{"compound": "Cs₂MgCdBr₆", "space_group": "P3̄m1, No. 164", "method": "DFT (PBEsol)", "formation enthalpy [eV atom⁻¹]": -1.60}
{"compound": "HfTiN", "space_group": "Cmmm, No. 65", "method": "DFT (PBEsol)", "formation enthalpy [eV atom⁻¹]": -1.44}
{"compound": "ScInGa₂O₆", "space_group": "R3, No. 146", "method": "MACE-MPA-0+D3(BJ) (machine-learned potential)", "formation enthalpy [eV atom⁻¹]": -2.40}
{"compound": "Al₂InGaAs₂Sb₂", "space_group": "Pmm2, No. 25", "method": "DFT (PBEsol)", "formation enthalpy [eV atom⁻¹]": -0.18}
{"compound": "LiAgPdH₂", "space_group": "Cmcm, No. 63", "method": "PET-MAD-S 1.6 (machine-learned potential)", "formation enthalpy [eV atom⁻¹]": -0.19}
{"compound": "Nb₃AsP₂", "space_group": "Cm, No. 8", "method": "DFT (LDA)", "remark": "doubtful: it includes the strain energy of another functional's geometry", "formation enthalpy [eV atom⁻¹]": -1.01}
{"compound": "Ta₆C₂N", "space_group": "P312, No. 149", "method": "DFT (PBE)", "formation enthalpy [eV atom⁻¹]": -0.72}
{"compound": "Hf₃Sn₃N₈", "space_group": "R3̄m, No. 166", "method": "PET-OMat-S (machine-learned potential)", "formation enthalpy [eV atom⁻¹]": -0.76}
{"compound": "LaB6", "space_group": "Pm-3m", "experiment": "formation enthalpy = -400 kJ/mol (cubic hexaboride)", "method": "DFT (r2SCAN)", "remark": "doubtful: it includes the strain energy of another functional's geometry", "formation enthalpy [eV atom⁻¹]": -0.62}
{"compound": "TiSn₂S₃Se₃", "space_group": "P3m1, No. 156", "method": "rev-vdW-DF2", "formation enthalpy [eV atom⁻¹]": -0.67}
{"compound": "ScTaGa₂Si₂", "space_group": "C2, No. 5", "method": "DFT (PBE)", "formation enthalpy [eV atom⁻¹]": -0.27}
{"compound": "Ta3NbN4", "space_group": "Pm", "method": "DFT (PBE)", "formation enthalpy [eV atom⁻¹]": -0.81}
{"compound": "InGa₂Sb₃", "space_group": "Imm2, No. 44", "method": "PET-MAD-S 1.6 (machine-learned potential)", "formation enthalpy [eV atom⁻¹]": -0.23}
{"compound": "TaW₃", "space_group": "R3̄m, No. 166", "method": "DFT (LDA)", "remark": "doubtful: it includes the strain energy of another functional's geometry", "formation enthalpy [eV atom⁻¹]": -0.06}
{"compound": "Cr₂SbTe", "space_group": "P6̄m2, No. 187", "method": "PET-OMat-S (machine-learned potential)", "formation enthalpy [eV atom⁻¹]": 0.04}
{"compound": "V₂NbTa₂C₅", "space_group": "Immm, No. 71", "method": "DFT (PBEsol)", "formation enthalpy [eV atom⁻¹]": -0.55}
{"compound": "Na₄RuIrO₆", "space_group": "C2, No. 5", "method": "DFT (PBEsol)", "remark": "doubtful: it includes the strain energy of another functional's geometry", "formation enthalpy [eV atom⁻¹]": -1.30}
{"compound": "Bi3SbS2TeSe3", "space_group": "Cm", "method": "PET-OMAD-S (machine-learned potential)", "remark": "doubtful: it includes the strain energy of another functional's geometry", "formation enthalpy [eV atom⁻¹]": -0.33}
{"compound": "Mg₄Te₃S", "space_group": "Pm3̄m, No. 221", "method": "DFT (PBEsol)", "formation enthalpy [eV atom⁻¹]": -0.90}
{"compound": "MgZn₃S₄", "space_group": "P4̄3m, No. 215", "method": "DFT (r2SCAN)", "formation enthalpy [eV atom⁻¹]": -1.14}
{"compound": "CoNiB₂", "space_group": "Amm2, No. 38", "method": "DFT (LDA)", "remark": "doubtful: it includes the strain energy of another functional's geometry", "formation enthalpy [eV atom⁻¹]": -0.35}
{"compound": "HfTiSi₂", "space_group": "Pmc2₁, No. 26", "method": "DFT (PBE)", "formation enthalpy [eV atom⁻¹]": -0.76}
{"compound": "TiSnSe₂Te₂", "space_group": "Pm, No. 6", "method": "r2SCAN+D3(BJ)", "formation enthalpy [eV atom⁻¹]": -0.63}
{"compound": "Cd₃SSe₂", "space_group": "P3̄m1, No. 164", "method": "DFT (PBEsol)", "formation enthalpy [eV atom⁻¹]": -0.48}